Computed values

| Formula | Symmetry | Case | Theory | Result | expt. |
|---|---|---|---|---|---|
| BaSrSn2Se4 | P2/m | - | HSE06 | calculated minimum vertical band gap 1.607 eV | - |
| antimony(V) oxide | Fdd2 | -2% biaxial strain in the (001) plane | LDA | calculated minimum vertical band gap 1.360 eV | - |
| wurtzite GaAs | P63mc | - | PBEsol | calculated minimum vertical band gap 0.435 eV | GaAs (cubic, F-43m): band gap = 1.42 eV (direct) |
| KCdSbCl₆ | P312 | -3% biaxial strain in the (0001) plane, other dimensions held | HSE06 | calculated minimum vertical band gap 4.306 eV; strain energy per atom 9.164 meV/atom; average in-plane stress (σ_xx + σ_yy)/2 (tensile > 0) -1.637 GPa | - |
| KBiSSe | R3m | - | GW (G0W0 from HSE06) | calculated minimum vertical band gap 2.611 eV | - |
| Al2Se5 | I4/m | +1% biaxial strain in the (001) plane | HISS | calculated minimum vertical band gap 2.820 eV | - |
| Ba4SbTe2Cl | I4/mmm | - | DD-r2SCANH | calculated minimum vertical band gap 1.692 eV | - |
| Be₂CdZnTe₂Se₂ | Pmm2 | - | HISS | calculated minimum vertical band gap 2.430 eV | - |
| Ag₂HgZrS₂TeSe | P1 | - | TPSSh | calculated minimum vertical band gap 1.182 eV | - |
| CsK2P | Fm-3m | - | PBEsol+D3(BJ)-ATM | calculated minimum vertical band gap 1.418 eV | - |
| Ba₂AgAs | R-3m | - | TASK | calculated minimum vertical band gap 1.494 eV | - |
| GaMoO₄F | P4/nmm | at 8 GPa | r2SCAN+D3(BJ)-ATM | calculated minimum vertical band gap 3.575 eV | - |